First-principles data

With HSE06 hybrid DFT, we obtain for Ga3InSc2N6 [Pm] an E_f of -0.6 eV atom⁻¹.
Calculations on Au3Sr2Ge [R-3m] with HSE06 hybrid DFT (remark: without LO-TO splitting) yield a highest-frequency Γ mode without LO–TO splitting of 144 1/cm.
Calculations on LaSrPSe [R3m] (+0.8% biaxial strain in the (0001) plane) with r2SCAN meta-GGA yield an ε_zz (z normal to the (0001) plane) of -0.632 %.
Calculations on BiIn [P4/nmm] (+2.4% biaxial strain in the (001) plane) with rev-vdW-DF2 yield an average Fermi velocity of 6.462 10⁵ m/s and an average in-plane stress (tensile positive) of 1.148 GPa.